{"compound": "Ir(111) with adsorbed SiCl3", "method": "rev-vdW-DF2", "minimum adsorbate–surface Si–Ir distance [Å]": 2.29, "minimum adsorbate–surface Cl–Ir distance [Å]": 2.50, "longest Cl-Si bond length in the adsorbate [Å]": 2.21}